Computed values

Crystal & Symmetry & System & Method & Remark & Surface energy σ [J m⁻²] \\
\hline
Li4SrO (lithium strontium oxide) & Pmmm & (001) surface & r²SCAN & - & 0.47 \\
Lu2Ta2W3Re2 intermetallic & I4/mmm & (001) surface & r2SCAN+rVV10 & - & 0.96 \\
CaNi4O8 & R-3m & (01-15) surface & r2SCAN+U & may be polar & 0.96 \\
BaZnO2 (barium zinc oxide) & P3121 & (01-12) surface & GGA-PBEsol & - & 0.78 \\
Cr3B2 (chromium boride) & P4/mbm & (111) surface & r²SCAN & - & 3.24 \\
Ti4Tc4Si7 (titanium technetium silicide) & I4/mmm & (100) surface & r²SCAN & - & 1.93 \\
TlMg3Zn8Te12 & P1 & (100) surface & r²SCAN & - & 0.30 \\
Na3La8CuNb4O24 & P-1 & (10-1) surface & r²SCAN & - & 0.95 \\
Cs2PdTe2 & Immm & (001) surface & r2SCAN+rVV10 & - & 0.41 \\
Li2HgAl2S5 (lithium mercury aluminum sulfide) & C2 & (001) surface & r²SCAN & - & 0.49 \\
Ba2Nb2O7 & Cmc21 & (010) surface & GGA-PBEsol & - & 0.29 \\
Ag2HgSI2 (110) & Cmc21 & - & r2SCAN+rVV10 & - & 0.23 \\
Cs8Na4La4H8OF14 & Pmm2 & (010) surface & r²SCAN & - & 0.26 \\
ScPt2 intermetallic & I41/amd & (001) surface & r²SCAN & - & 1.86 \\
BeAl2C2 & P-3m1 & (01-11) surface & r²SCAN & - & 2.01 \\
LiRuRhSn intermetallic & F-43m & (110) surface & r2SCAN+rVV10 & - & 1.98 \\
PbCdI4 (lead cadmium iodide) & I41/a & (105) surface & r2SCAN+rVV10 & perhaps lowered by a distortion & 0.23 \\
K2MgSe2 (potassium magnesium selenide) & Ibam & (100) surface & r2SCAN+rVV10 & - & 0.42 \\
Mn5GaB2 (manganese gallium boride) & I4/mcm & (103) surface & r²SCAN & - & 1.95 \\
LiCa2AsSe (10-12) & P63/mmc & - & r2SCAN+rVV10 & perhaps lowered by a distortion & 1.04 \\
Hf3N4 (hafnium nitride) & Pnma & (201) surface & r²SCAN & perhaps lowered by a distortion & 1.82 \\
Rb2BeH4 (rubidium beryllium hydride) & Pnma & (111) surface & r²SCAN & - & 0.30 \\
MnCu3 intermetallic & Pm-3m & (221) surface & r²SCAN & - & 1.64 \\
Mg3BeGa8Te16 (magnesium beryllium gallium telluride) & P-4 & (111) surface & r²SCAN & - & 0.37 \\